First-principles data

Ni2Cu3Ag3Al2 in Pm by EAM (force field) -> volume 14.5 Å³/atom
Sr2OTe in P4/nmm, at a pressure of 4 GPa by HSE -> volume 25.4 Å³/atom